MnNi3Zn2(10-10) (P-3m1), thickness t = 7.0 Å; r2SCAN; average DOS within approximately ±0.2 eV of the Fermi level 0.537 states/eV per atom; spin polarization near EF -16.77 %; max. atomic spin moment ms 4.106 μ_B
AgCuNiSn (R-3m), (10-10) surface, 6.3 Å film; r2SCAN; average DOS within approximately ±0.2 eV of the Fermi level 0.508 states/eV per atom
Ni8Ru(101) (I4/mmm), thickness t = 12.7 Å; PBEsol; average DOS within approximately ±0.2 eV of the Fermi level 1.607 states/eV per atom; spin polarization near EF -34.22 %; max. atomic spin moment ms 1.032 μ_B
ScNi2Sb (P63/mmc); PBEsol; average DOS within approximately ±0.2 eV of the Fermi level 0.656 states/eV per atom; modulus of rigidity (Hill average) 66.02 GPa; polycrystalline Young's modulus (Hill) 171.1 GPa; c11 250.9 GPa; c12 123.0 GPa; c13 84.93 GPa
Ge2PdPt5Si(010) (Amm2), thickness t = 5.7 Å; r2SCAN; average DOS within approximately ±0.2 eV of the Fermi level 0.534 states/eV per atom
PPd4(001) (I41/a), thickness t = 5.6 Å; r2SCAN+SOC; average DOS within approximately ±0.2 eV of the Fermi level 0.590 states/eV per atom
PdRh8 (I4/mmm); HSE06; average DOS within approximately ±0.2 eV of the Fermi level 1.018 states/eV per atom
AgCuLa2 (Pmc21); WC; average DOS within approximately ±0.2 eV of the Fermi level 0.775 states/eV per atom
InNSc2, (10-10) film, ~14 Å thick, indexed on the ordered crystal's axes, outermost In replaced by Tl; r2SCAN; average DOS within approximately ±0.2 eV of the Fermi level 0.641 states/eV per atom
RuSiTi(100) (Pnma), thickness t = 6.0 Å; MS0; average DOS within approximately ±0.2 eV of the Fermi level 0.755 states/eV per atom
Bi2F2OSr2Ti2 (I4/mmm); r2SCAN+SOC; average DOS within approximately ±0.2 eV of the Fermi level 0.371 states/eV per atom
MgLaRhGe2 (I-4m2), (100) surface, 12.5 Å film; HSEsol; average DOS within approximately ±0.2 eV of the Fermi level 0.394 states/eV per atom
AlC2Nb4Si(11-20) (P-6m2), thickness t = 7.8 Å; PBEsol; average DOS within approximately ±0.2 eV of the Fermi level 0.607 states/eV per atom
Al3CoSc3Sn2 (P-62m); r2SCAN; average DOS within approximately ±0.2 eV of the Fermi level 0.341 states/eV per atom
Ca5Ag (P4/mmm); HISS; average DOS within approximately ±0.2 eV of the Fermi level 0.825 states/eV per atom
CSiTi3(001) (Pnma), thickness t = 11.8 Å; PBEsol; average DOS within approximately ±0.2 eV of the Fermi level 0.855 states/eV per atom